At the r2SCAN level, a 2D sheet of NbOSe shows a calculated E_g of 0.00 eV. At the GFN1-xTB (tight binding) level, rock-salt indium(III) nitride in Fm-3m (biaxial ε_∥ = +0.8%, (001) plane) shows an energy difference ΔE with respect to the unstrained lattice of 1.945 meV/atom and a mean in-plane stress σ_∥ (positive = tensile) of 2.446 GPa. At the PBEsol level, the lithium magnesium cadmium oxide Li4MgCdO4 in C2/m shows a D_calc of 3.472 g/cm³, an average nearest-neighbor distance ⟨d_NN⟩ of 1.971 angstrom, a unit-cell parameter a of 10.42 angstrom, a b of 3.587 angstrom, a unit-cell parameter c of 6.126 angstrom and a lattice angle β of the conventional cell of 107.3 deg. At the GFN1-xTB (tight binding) level, In6P5As in Cm shows a shear modulus (VRH average) of 23.61 GPa, a VRH-averaged elastic modulus E of 63.20 GPa, a ν_H of 0.338, an empirical Vickers hardness estimate of 3.566 GPa, a polycrystalline longitudinal elastic wave velocity v_l of 4.514 km s⁻¹ and a v_t (polycrystal) of 2.232 km s⁻¹.